Formula & System & Functional & Remark & Result \\
\hline
low-density non-crystalline InGaZnO$_{4}$ (mass density 5.24 g/cm³) & O atom (neighbours Ga at 1.96 Å (which has 5 O), In at 2.07 Å (5 O), In at 2.08 Å (4 O); 3.39 Å from the defect) at an O vacancy (charge +1; the missing O was bonded to 2 In and 1 Ga; nearest metals In at 1.9 Å, In at 2.0 Å, Ga at 2.1 Å, Ga at 2.9 Å and In at 3.5 Å) & LAK on r2SCAN geometries & a learned potential made the glass; this form is never the stable one in HSE06 & s-like net spin within the atom's PAW radius 0.007 electrons; atomic p spin population (PAW sphere) 0.061 electrons \\
amorphous In-Ga-Zn-O (In:Ga:Zn = 1:1:2) & In atom (neighbours O at 2.05, 2.09, 2.13, 2.17 and 2.21 Å; nearest metal Zn at 3.03 Å; 4.07 Å from the defect) at an O vacancy (charge +1; the missing O was bonded to 3 In and 1 Zn; nearest metals Zn at 1.9 Å, In at 2.1 Å, In at 2.4 Å, In at 2.7 Å and Zn at 3.6 Å) & HSE06 on r2SCAN geometries & a learned potential made the glass; it may ionize in a larger cell; this form is never the stable one in HSE06 & s-like net spin within the atom's PAW radius 0.009 electrons; atomic p spin population (PAW sphere) 0.003 electrons; net spin of d character in the atom's projector augmented-wave sphere 0.001 electrons \\